Calculated properties

C22H12N2O2S (#2), at 0.5 gigapascals
functional: DD-r2SCANH
computed band-gap energy: 2.4 eV

Fe2Cu4InGa (#123)
functional: PBEsol+SOC
near-Fermi-level density of states (DOS, window half-width ≈ 0.2 eV): 0.857 states/eV per atom
maximum atom-resolved spin moment: 2.458 μB
largest orbital moment magnitude on any atom: 0.084 μB